## tetragonal CuGaSi₂P₄ [#121]
HSE06 results
computed Eg^dir: 1.26 eV
computed Eg (with SOC): 1.21 eV

## rhombohedral Zr₄TiC₅ [#166]
r2SCAN results
elongation of the equilibrium crystal habit: 1
Wulff shape flatness: 1
weighted surface energy of the Wulff shape: 1.63 J/m²
formation energy ΔEf for a 5 nm crystallite: -0.769 eV atom⁻¹
sphericity of the Wulff shape: 0.81

## LaPaO4 [Pbcm]
r2SCAN results
volumetric mass density: 7.88 g/cm3
signed distance to the hull of all other phases (positive above): 174 meV per atom
energy of cohesion: 7.40 eV atom⁻¹

## tetragonal Ti₅Al₃Bi [#139]
r2SCAN results
volumetric mass density: 5.58 g/cm3
signed distance to the hull of all other phases (positive above): 18 meV per atom
energy of cohesion: 4.42 eV atom⁻¹
electronic DOS g(EF): 0.71 per eV per atom

## cubic NaBa₁₂Ag₆ (211) [#204]
r2SCAN results
surface energy γ: 0.38 J/m²

## AcInO3 [Imma]
r2SCAN results
hydrogenic acceptor binding energy: 41.2 meV
acceptor Bohr radius: 5.9 Å
hydrogenic donor ionization energy ED: 6.4 meV
hydrogenic donor radius: 35.9 Å
static relative permittivity εr screening a point charge: 32.3

## cubic In₂SiF₆ [#225]
r2SCAN results
shear modulus of elasticity: 3 GPa
Young's modulus of elasticity: 9 GPa

## monoclinic Y₂Hf₃N₆ [#12]
r2SCAN results
volumetric mass density: 8.83 g/cm3
signed distance to the hull of all other phases (positive above): 101 meV per atom
energy of cohesion: 6.92 eV atom⁻¹

## cubic BaTaO₃ [#221]
r²SCAN, harmonic results
lowest Γ-point optical phonon frequency (r2SCAN, negative if imaginary): 124 cm⁻¹
highest Γ-point phonon frequency without LO-TO splitting (r2SCAN): 552 cm⁻¹
softest cell-doubling zone-boundary phonon in r2SCAN (imaginary frequencies given as negative): 93 cm⁻¹
frequency of the most unstable phonon mode from r2SCAN (negative, or 0 if all modes are stable): 0 cm⁻¹
max. phonon freq. (r2SCAN): 707 cm⁻¹
⟨ωph⟩ (r2SCAN): 306 cm⁻¹

## cubic MgRhCuSn [#216]
r2SCAN results
net spin moment: 0.00 Bohr magnetons per atom

## orthorhombic AgCuSe (132) [#63]
r2SCAN results
surface energy γ: 0.27 J/m²

## monoclinic NaSc₇Ta₄WC₉F₆ [#8]
r2SCAN results
bulk modulus B: 94 GPa

## monoclinic Hf₂AsN₂ [#12]
HSEsol results
computed Eg^dir: 0.88 eV
computed Eg (with SOC): 0.20 eV
volumetric mass density: 8.91 g/cm3
signed distance to the hull of all other phases (positive above): 70 meV per atom

## orthorhombic Rb₄Y₂ZnHfO₈ (001) [#64]
r²SCAN+rVV10 results
remark: the crystal distorts in a learned potential
semi-local DFT ionization potential (IP): 1.13 eV
semilocal electron affinity χ = E_vac − EC: -2.50 eV

## orthorhombic BaHg₃ZnTe₅ [#19]
r²SCAN+rVV10 results
net spin moment: 0.00 Bohr magnetons per atom

## Ni37Os2O40 [P-1]
r²SCAN+U results
bulk modulus B: 207 GPa

## orthorhombic TiNb₃C₄ [#65]
r2SCAN results
mean atomic volume: 11.0 Å^3/atom

## triclinic V₂O₅·3H₂O [#1]
r²SCAN+rVV10 results
computed E_gap: 1.57 eV

## tetragonal Co₃Cu₆Ag₂Au₂Al₆ [#139]
r2SCAN results
mean atomic volume: 13.1 Å^3/atom

## triclinic Ca₂₃ZrW₇PoO₄₈ [#2]
r2SCAN results
ΔEf: -3.00 eV atom⁻¹

## monoclinic PtZn₃ [#8]
r2SCAN results
volumetric mass density: 11.31 g/cm3
signed distance to the hull of all other phases (positive above): 13 meV per atom
energy of cohesion: 2.95 eV atom⁻¹
electronic DOS g(EF): 0.27 per eV per atom

## cubic Cs₃Ga₇Si₆Sb₄ (311) [#216]
r²SCAN+rVV10 results
remark: may be polar
surface energy γ: 0.70 J/m²

## tetragonal Ti₅ZnSb₂ [#140]
r²SCAN+rVV10 results
net spin moment: 0.00 Bohr magnetons per atom

## orthorhombic Hf₅Zr₃N₂ [#72]
r2SCAN results
shear modulus of elasticity: 44 GPa
Young's modulus of elasticity: 120 GPa

## rhombohedral ZnGa₃As₃Te [#160]
r²SCAN+rVV10 results
ΔEf: -0.41 eV atom⁻¹

## cubic Hf₇Ta₂C₄N₅ [#225], neutral V_N, μ_N at the N-rich limit
r2SCAN results
formation energy E_f: 1.76 eV

## Ag8CuMg15Ga7TiS32 [P1]
r²SCANh results
mean atomic volume: 21.9 Å^3/atom

## cubic Sr₂HfSiO₆ [#225]
a fit to the RPA's screening (on r²SCAN's bands) results
screening parameter: 1.50 Å⁻¹

## rhombohedral HfNi₃Cu₂ [#160]
r2SCAN results
volumetric mass density: 10.80 g/cm3
signed distance to the hull of all other phases (positive above): 44 meV per atom
energy of cohesion: 4.98 eV atom⁻¹
electronic DOS g(EF): 0.42 per eV per atom

## Na3NbSe4 [Fdd2], (111) surface
r²SCAN+rVV10 results
surface energy γ: 0.36 J/m²

## MgCdTe2 [Pna21]
r²SCAN+rVV10 results
shear modulus of elasticity: 13 GPa
Young's modulus of elasticity: 35 GPa

## tetragonal Cd₂GaTaN₄ [#82]
r2SCAN results
mean atomic volume: 14.2 Å^3/atom